Simulation summary

InGaZnO4 with an amorphous structure, O atom (bonded to 2 In and 1 Ga; 2.75 Å from the defect) at interstitial H (charge +1; as a hydroxyl; nearest metals In at 2.6 Å, In at 2.6 Å, In at 2.8 Å, Ga at 3.3 Å and In at 3.3 Å)
functional: LAK on r2SCAN geometries
remark: such values missed their lab check; a learned potential made the glass; the sign means little, as η is near 1
oxygen-17 quadrupolar coupling C_Q: -3.42 MHz